We ran hybrid DFT (HSE06) on the complex formed by substitutional Hf on the Y site and an Y monovacancy in cubic Y2O3 in Ia-3, #206 (charge -1, spin 1/2, on the Y site with 6 O at a mean 2.28 Å and the Y site with 6 O at a mean 2.28 Å, about C1 symmetry, nucleus: Y with 6 O at 2.21 to 2.37 Å, 2.28 Å from the atom with the most spin) (remark: this charge is never the stable one; the isotropic part lacks core polarization) and found that its ⁸⁹Y HFC principal value (smallest in magnitude) is 7.29 MHz, its intermediate-magnitude principal component of A(⁸⁹Y) is 7.63 MHz and its largest-magnitude principal value of the ⁸⁹Y hyperfine tensor is 7.92 MHz.